First-principles data

- the reactant complex of the gas-phase reaction MoCp2 + Si(OH)(OSiH3)3 → MoH(OSi(OSiH3)3)Cp2, triplet; second reactant: a molecular model of a lone silanol; surface modeled: silica: r²SCAN-D4//ωB97X-D3(BJ) (remark: not checked against measurements) enthalpy at 298 K relative to the separated reactants -43.5 kJ/mol
- IrAl (space group Pm-3m, no. 221), vacancy-assisted Bi migration, Al-site substitutional–vacancy pair, vacancy also on the Al site: optB86b-vdW on r²SCAN geometries (remark: not checked against measurements) solute-vacancy binding energy (positive if they attract) 0.57 eV
- NbC (space group Fm-3m), F trapped at a vacancy of C: PBEsol on rescaled r²SCAN geometries (remark: not checked against measurements) log10 of the vacancies per host atom needed to trap half of the F (100 °C) -51.7, log10 of the vacancies per host atom needed to trap half of the F (400 °C) -28.3, log10 of the vacancies per host atom needed to trap half of the F (800 °C) -17.4
- c-Si, Au–S defect pair (Au(Si)–S(Si)), charge 0, spin 1/2, about Cs symmetry, nucleus: Si with 4 Si at 2.36 to 2.37 Å, 5.91 Å from the atom with the most spin, mean of 2 alike: r²SCAN on HSE06 geometries net spin on the atom (in its Voronoi cell) 0.037 electrons
- amorphous 2:1:3 indium-gallium-zinc oxide, O atom (bonded to 1 In and 3 Zn; 2.95 Å from the defect) at an O vacancy holding two H (charge 0; as two H on metals; the missing O was bonded to 4 In; nearest metals In at 2.2 Å, In at 2.3 Å, In at 2.4 Å, In at 2.8 Å and Zn at 3.0 Å): LAK on r²SCAN geometries (remark: such values missed their lab check; a learned potential made the glass) quadrupole coupling C_Q of ¹⁷O -1.79 MHz
- Zn2SnO4 (P4122) doped with 1.5×10^21 cm^-3 Mo on Zn sites (6.25% substitution), uncharged dopants in a regular array, each next to 6 oxygen atoms, r2SCAN lattice as before doping, SOC ignored: LAK on r²SCAN geometries (remark: the same calculation in HSE06 missed its lab check) rise of the absorption edge (undoped host with as many electrons in rigid bands) 1.357 eV, optical effective mass (undoped host with as many electrons in rigid bands) 0.466 m_e, unscreened plasma energy (undoped host with as many electrons in rigid bands) 2.14 eV
- reaction Ru(cyclo[C(C(CH3)2)CHCHC(CH3)CHCH])(chd)* → Ru(chd)* + cyclo[C(C(CH3)2)CHCHC(CH3)CHCH]* on Ru(10-11), chd: 1,3-cyclohexadiene: harmonic transition-state theory on optB88-vdW//rev-vdW-DF2 (remark: the same calculation in rev-vdW-DF2 missed its lab check on barriers; an adsorbate's ring lies on the surface, and has nearly left its metal; the saddle has no imaginary mode on a rigid slab; the barrier may be too low, as DFT didn't follow the whole path) log10 of the forward rate constant in s⁻¹ (200 °C) 6.4, log10 of the forward rate constant in s⁻¹ (300 °C) 7.5, log10 of the forward rate constant in s⁻¹ (400 °C) 8.3, log10 of the backward rate constant in s⁻¹ (300 °C, per site at unit coverages) 3.0
- Ni2Al3 (space group P-3m1), Co migration by the vacancy mechanism, on Ni's site, paired with a vacancy of Ni: RPBE on r²SCAN geometries (remark: not checked against measurements; activation energies built on it missed their lab check) migration barrier (within the (001) plane) 2.55 eV, upper bound on the migration barrier (in all three dimensions) 2.59 eV, top of the highest hop in which the guest moves (above the lowest guest-vacancy pair) 2.55 eV
- polar Pca2₁ phase of ZrO2 with 3.12 cat.% Al and 3.12 cat.% V, zero stress, single Zr30AlVO64 SQS, homogeneous polarization switching via the tetragonal phase: HSE06 on r²SCAN+rVV10 geometries (remark: not checked against measurements) switching barrier 18.1 meV per formula unit
- reaction Ru(dmbd)(CO)3* → Ru(dmbd)(CO)2* + CO* on Al-terminated RuAl(100) precovered with 4.3 C2H5 per nm², 1.61 nm² cell, dmbd: 2,3-dimethylbutadiene: RPBE//rev-vdW-DF2 (remark: the saddle has no imaginary mode on a rigid slab; it binds differently on the clean surface) energy of the transition state less that on the clean surface, both relative to the gas 2.43 eV
- the reaction Al(CH3CH(CH2)CH3)3Cl* + Cu* → Al(CH3CH(CH2)CH3)2Cl* + Cu(CH3CH(CH2)CH3)* on Al/Cu-terminated η2-CuAl(001) (axes b < c < a): optB88-vdW//rev-vdW-DF2 (remark: the same calculation in rev-vdW-DF2 missed its lab check; only an estimate, as no saddle converged) activation barrier from the separately adsorbed reactants 0.70 eV
- bixbyite In2O3 (space group Ia-3), Mo on In's site, charge +1, spin 1, on the In site with 6 O at a mean 2.19 Å, about C2 symmetry, nucleus: In with 6 O at 2.13 to 2.26 Å, 3.38 Å from the atom with the most spin, mean of 2 alike: r²SCAN on HSE06 geometries (remark: the isotropic part lacks core polarization) isotropic ¹¹⁵In hyperfine coupling a 137 MHz, axial ¹¹⁵In hyperfine coupling b (A∥ = a + 2b) 2.15 MHz